Task: estimate the PBEsol result for ZrVMo in P3m1.
Answer: elastic stiffness c13 134.1 GPa, elastic stiffness c33 197.7 GPa, elastic stiffness c44 69.66 GPa, polarization-averaged intraband plasma energy 5.148 eV, Drude plasma frequency for light polarized in the basal plane 4.694 eV and intraband plasma frequency ω_p (E ∥ c) 5.954 eV

Q: What does PBEsol give for Rb2YScS4 in P-3m1, no. 164?
A: The elastic stiffness c13 is 26.87 GPa, the elastic stiffness c33 is 92.15 GPa, the elastic stiffness c44 is 28.89 GPa, the ν_VRH is 0.247, the polycrystalline longitudinal elastic wave velocity v_l is 4.940 km/s and the transverse elastic wave velocity in the polycrystal is 2.864 km/s.